Simulation summary

* AuNaBr3 (C2/m), +3.38% shear strain between [001] and [010]: DFT-HSE06 (remark: doubtful: the step to a band edge, which was taken from another method's bands, may not hold here) computed min. direct gap 0.806 eV